[DFT (r2SCAN)] WPt₇ in Fm-3m, cubic: density = 20.96 g/cm³, mean distance to the nearest neighbour = 2.789 Å, lattice constant a = 7.889 Å, mean distance from the W site to its 12 nearest neighbours = 2.789 Å
[DFT (LDA)] ReFeCoGe in F-43m, cubic: volume = 11.9 Å³ per atom